Ga₇P₇H₃Cl₃ (space group C2/m) by r2SCAN+rVV10 → theoretical bandgap energy 1.99 eV
BaCuAl₃N₄ (space group P1̄), (100) face by HSE06, as a correction to r2SCAN → HSE06 electron affinity -0.54 eV, HSE06 ionization potential of the most stable surface 2.33 eV
Ca₃In₂S₄ (space group P3̄m1) by r2SCAN+rVV10 → shear modulus 32 GPa, Young's modulus 78 GPa
Pb₁₅PtZr₄Ti₁₂O₄₈ (space group Cm) by r2SCANh → theoretical bandgap energy 3.21 eV
Lu₄Pd₃ (space group I4/mmm) by r2SCAN meta-GGA → D_calc 11.23 g cm⁻³, energy above the convex hull of competing phases 40 meV/atom, cohesive energy of the solid 5.02 eV/atom, electronic DOS g(E_F) 0.67 per eV per atom
Ag₂HgGeS₄ (space group Pc), (010) face by r2SCAN meta-GGA → valence band maximum below the vacuum level 5.94 eV
Mg2ZnS3 (space group Cc) by r2SCAN meta-GGA → D_calc 2.69 g cm⁻³, energy above the convex hull of competing phases 31 meV/atom, cohesive energy of the solid 3.71 eV/atom
BaSrTa₂O₄N₂ (space group Cmc2₁), (010) face by HSE06, as a correction to r2SCAN+rVV10 → ionisation energy calculated with HSE06 2.72 eV, HSE06 electron affinity 0.95 eV
CsRbSn₂P₂ (space group P3m1) by HSE06 hybrid DFT → theoretical bandgap energy 1.11 eV
PoTe₁₅O₄₈ (space group R3̄) by r2SCANh → ΔH_f -0.88 eV/atom
Li3CuAl2O4F2 (space group P63/mmc) by r2SCAN meta-GGA → ΔH_f -2.82 eV/atom
Zn₉S₈ (space group Imm2) by r2SCAN meta-GGA → volume per atom 19.5 Å^3/atom
hP6-tungsten diboride by r2SCAN meta-GGA → D_calc 11.93 g cm⁻³, energy above the convex hull of competing phases -33 meV/atom, cohesive energy of the solid 7.15 eV/atom, electronic DOS g(E_F) 0.11 per eV per atom [experimental value: WB2 (hexagonal): density 12.75 g/cm³]
Ba₃Sc₂O₅F₂ (space group I4/mmm) by r2SCAN meta-GGA → shear modulus 46 GPa, Young's modulus 120 GPa
Ca₂P₂O₇·H₂O (space group P2₁/c) by HSE06 hybrid DFT → theoretical bandgap energy 7.16 eV
Ti3MoC4 (space group P63/mmc) by r2SCAN meta-GGA → K_0 290 GPa